Simulation summary

B diffusion along the Σ7 (21-30)[0001] symmetric tilt grain boundary in hcp Ru | RPBE (remark: the same calculation in r2SCAN missed its lab check) | migration barrier of the interstitial B (along [0001]): 1.06 eV | migration barrier of the interstitial B (along [4-510]): 2.12 eV